Calculated properties

1. interstitial H near the a-Al2O3/a-SiO2 interface, on the a-SiO2 side, 4.7 Å from interface 1, bonds: 1 O at charge +1, 1 Si at charge -1: TASK (remark: one site in one model; shallow levels aren't counted; includes a wider rearrangement of the stack) thermodynamically stable charge state with E_F at the valence band maximum of amorphous Al2O3 1 e, most stable charge state when E_F lies at the CBM of a-Al2O3 -1 e